{"compound": "ordered Ge0.5Si0.5C", "space_group": "P-4m2", "system": "biaxial ε_∥ = +2.4%, (001) plane", "method": "TM", "ΔE vs. the undeformed cell [meV atom⁻¹]": 11.95, "mean biaxial stress (tension positive) [GPa]": 8.233}
{"compound": "AgCuGa2Te3S", "space_group": "Cm", "system": "+3% biaxial strain in the (001) plane", "method": "LDA", "ΔE vs. the undeformed cell [meV atom⁻¹]": 8.541, "mean biaxial stress (tension positive) [GPa]": 1.783}
{"compound": "ordered HgS0.5Te0.5", "space_group": "P-4m2", "system": "biaxial ε_∥ = +2%, (001) plane", "method": "SCAN+rVV10", "ΔE vs. the undeformed cell [meV atom⁻¹]": 3.586, "mean biaxial stress (tension positive) [GPa]": 0.916}
{"compound": "barium triselenide (BaSe3)", "space_group": "P-421m", "system": "+3.6% uniaxial deformation along [100]", "method": "PET-MAD-S 1.6 (machine-learned potential)", "ΔE vs. the undeformed cell [meV atom⁻¹]": 3.741, "uniaxial stress (+ tensile, − compressive) [GPa]": 1.114}
{"compound": "gallium(III) antimonide (GaSb)", "system": "+3.6% shear, axes [001] and [110]", "method": "PET-MAD-S 1.6 (machine-learned potential)", "ΔE vs. the undeformed cell [meV atom⁻¹]": 4.419, "shear stress σ_s [GPa]": 1.379}
{"compound": "B6P2AsSb3", "space_group": "P3m1", "system": "-2.4% biaxial strain in the (10-10) plane, other dimensions held", "method": "PET-MAD-S 1.6 (machine-learned potential)", "ΔE vs. the undeformed cell [meV atom⁻¹]": 19.89, "mean biaxial stress (tension positive) [GPa]": -9.312}
{"compound": "NaAgGa2Te4", "space_group": "I-4", "system": "-1.5% biaxial strain in the (001) plane", "method": "PBEsol", "ΔE vs. the undeformed cell [meV atom⁻¹]": 1.392, "mean biaxial stress (tension positive) [GPa]": -0.478}
{"compound": "3R-tungsten(IV) sulfide", "space_group": "R3m", "system": "+1.2% uniaxial deformation along [1-100]", "method": "r2SCAN+D3(BJ)", "ΔE vs. the undeformed cell [meV atom⁻¹]": 1.861, "uniaxial stress (+ tensile, − compressive) [GPa]": 2.802}
{"compound": "FeIn2RuSc2", "space_group": "Amm2", "system": "+1.2% uniaxial deformation along [100]", "method": "PBEsol", "ΔE vs. the undeformed cell [meV atom⁻¹]": 1.275, "uniaxial stress (+ tensile, − compressive) [GPa]": 1.940}
{"compound": "Mo2SSeTe2", "space_group": "R3m", "system": "biaxial ε_∥ = -1.2%, (0001) plane", "method": "rVV10", "ΔE vs. the undeformed cell [meV atom⁻¹]": 3.612, "mean biaxial stress (tension positive) [GPa]": -2.146}
{"compound": "IrNiW2", "space_group": "Pmm2", "system": "+3% uniaxial deformation along [100]", "method": "PBEsol", "remark": "doubtful", "ΔE vs. the undeformed cell [meV atom⁻¹]": 17.32}
{"compound": "AsB2Sb", "space_group": "P-4m2", "system": "+4.5% shear, axes [100] and [001]", "method": "r2SCAN", "ΔE vs. the undeformed cell [meV atom⁻¹]": 12.61, "shear stress σ_s [GPa]": 5.650}
{"compound": "Sb2S2Se", "space_group": "R-3m", "system": "-1.5% biaxial strain in the (0001) plane", "method": "HSE06+D3", "remark": "doubtful", "ΔE vs. the undeformed cell [meV atom⁻¹]": 4.151}
{"compound": "delafossite CoO2Pd", "space_group": "R-3m", "system": "+1% uniaxial deformation along [0001]", "method": "PBEsol", "ΔE vs. the undeformed cell [meV atom⁻¹]": 1.424, "uniaxial stress (+ tensile, − compressive) [GPa]": 4.619}
{"compound": "ZnSiN2", "space_group": "I-42d", "system": "+0.5% biaxial strain in the (001) plane", "method": "PET-OMAD-S (machine-learned potential)", "ΔE vs. the undeformed cell [meV atom⁻¹]": 0.420, "mean biaxial stress (tension positive) [GPa]": 1.315}
{"compound": "CaHgO2", "space_group": "R-3m", "system": "+3% uniaxial strain along [11-20]", "method": "PET-OMAD-S (machine-learned potential)", "ΔE vs. the undeformed cell [meV atom⁻¹]": 3.566, "uniaxial stress (+ tensile, − compressive) [GPa]": 2.187}
{"compound": "indium monoantimonide (InSb)", "system": "(111) plane strained biaxially by +4.5%, remaining dimensions unchanged", "method": "PBEsol", "ΔE vs. the undeformed cell [meV atom⁻¹]": 40.19, "mean biaxial stress (tension positive) [GPa]": 3.725}
{"compound": "gurimite (barium orthovanadate)", "system": "biaxial ε_∥ = -1.5%, (0001) plane", "method": "r2SCAN+SOC", "ΔE vs. the undeformed cell [meV atom⁻¹]": 2.966, "mean biaxial stress (tension positive) [GPa]": -2.042}
{"compound": "BCa2Co2Si", "space_group": "Immm", "system": "(100) plane strained biaxially by -3%, remaining dimensions unchanged", "method": "PET-OMAD-S (machine-learned potential)", "ΔE vs. the undeformed cell [meV atom⁻¹]": 20.95, "mean biaxial stress (tension positive) [GPa]": -6.897}
{"compound": "TiPtSi", "space_group": "F-43m", "system": "+1% biaxial strain in the (001) plane, other dimensions held", "method": "PBEsol", "ΔE vs. the undeformed cell [meV atom⁻¹]": 3.711, "mean biaxial stress (tension positive) [GPa]": 3.752}
{"compound": "CaCu2S4Si", "space_group": "I-42m", "system": "-0.8% uniaxial deformation along [100]", "method": "SevenNet-l3i5 (machine-learned potential)", "ΔE vs. the undeformed cell [meV atom⁻¹]": 0.165, "uniaxial stress (+ tensile, − compressive) [GPa]": -0.316}
{"compound": "Ge2NiRuSr", "space_group": "I-4m2", "system": "biaxial ε_∥ = -3%, (001) plane", "method": "MACE-MPA-0 (machine-learned potential)", "ΔE vs. the undeformed cell [meV atom⁻¹]": 10.57, "mean biaxial stress (tension positive) [GPa]": -2.919}
{"compound": "Ca3ZnO4", "space_group": "Cmmm", "system": "-1.6% uniaxial strain along [001]", "method": "MACE-MPA-0 (machine-learned potential)", "ΔE vs. the undeformed cell [meV atom⁻¹]": 1.458, "uniaxial stress (+ tensile, − compressive) [GPa]": -2.311}
{"compound": "ordered BeTe0.75Se0.25", "space_group": "Amm2", "system": "(010) plane strained biaxially by +3%, remaining dimensions unchanged", "method": "r2SCAN", "ΔE vs. the undeformed cell [meV atom⁻¹]": 16.37, "mean biaxial stress (tension positive) [GPa]": 3.693}
{"compound": "magnesium orthovanadate (Mg3V2O8)", "space_group": "Cmce", "system": "+1.2% uniaxial deformation along [001]", "method": "PBEsol", "ΔE vs. the undeformed cell [meV atom⁻¹]": 0.788, "uniaxial stress (+ tensile, − compressive) [GPa]": 1.889}
{"compound": "magnesium aluminium oxide (MgAl2O4)", "space_group": "Cmcm", "system": "+1% uniaxial deformation along [001]", "method": "PBEsol", "ΔE vs. the undeformed cell [meV atom⁻¹]": 0.920, "uniaxial stress (+ tensile, − compressive) [GPa]": 3.406}
{"compound": "wurtzite InN", "space_group": "P63mc", "system": "+3% shear strain between [1-100] and [0001]", "method": "r2SCAN", "ΔE vs. the undeformed cell [meV atom⁻¹]": 2.207, "shear stress σ_s [GPa]": 1.512}
{"compound": "ScZnAlO4", "space_group": "R3m", "system": "+2.4% uniaxial strain along [0001]", "method": "r2SCAN", "ΔE vs. the undeformed cell [meV atom⁻¹]": 4.472, "uniaxial stress (+ tensile, − compressive) [GPa]": 5.733}
{"compound": "As2SSe2", "space_group": "R-3m", "system": "(0001) plane strained biaxially by -2.25%, remaining dimensions unchanged", "method": "LDA", "ΔE vs. the undeformed cell [meV atom⁻¹]": 12.42, "mean biaxial stress (tension positive) [GPa]": -4.429}
{"compound": "CsRbAl2S4", "space_group": "C2", "system": "-2% uniaxial strain along [010]", "method": "PBEsol", "ΔE vs. the undeformed cell [meV atom⁻¹]": 0.712, "uniaxial stress (+ tensile, − compressive) [GPa]": -0.399}
{"compound": "Ga3AlNAs3", "space_group": "Pm", "system": "+1% biaxial strain in the (001) plane", "method": "LDA", "ΔE vs. the undeformed cell [meV atom⁻¹]": 2.141, "mean biaxial stress (tension positive) [GPa]": 1.803}
{"compound": "B2 CoGa", "space_group": "Pm-3m", "system": "+2% uniaxial deformation along [001]", "method": "r2SCAN", "ΔE vs. the undeformed cell [meV atom⁻¹]": 1.414, "uniaxial stress (+ tensile, − compressive) [GPa]": 1.623}